| crystal | symmetry | theory | mean atoms-in-molecules (AIM) basin volume for Bi [Å^3] | mean atoms-in-molecules (AIM) basin volume for Ni [Å^3] | mean atoms-in-molecules (AIM) basin volume for Te [Å^3] |
|---|---|---|---|---|---|
| hexagonal BiNi2Te2 | P6_3/mmc | r²SCAN+rVV10 | 22.2 | 13.3 | 30.0 |